Simulation summary

MgLa2Co2 [C2/m] was studied in r2SCAN, where its volume equals 22.0 Å³/atom.
Within GFN1-xTB (tight binding), Ge5C3 [I-42m] is found to have a volume of 15.1 Å³/atom.
Within SevenNet-l3i5 (machine-learned potential), FeZn2 [Cmcm] is found to have a volume of 13.7 Å³/atom.
Within r2SCAN, IrCo3Ni [R3m] is found to have a volume of 11.8 Å³/atom.
Within PET-OMAD-S (machine-learned potential), Ta2V2C3 [C2/m] is found to have a volume of 11.1 Å³/atom.
Ag2Au3Sn [C2] was studied in WC, where its volume equals 17.8 Å³/atom.
Within PBEsol, Cd2HgS3 [Cmc2_1] is found to have a volume of 25.0 Å³/atom.
NbIrCuAl [F-43m] was studied in PET-OMat-S+D3(BJ) (machine-learned potential), where its volume equals 14.4 Å³/atom.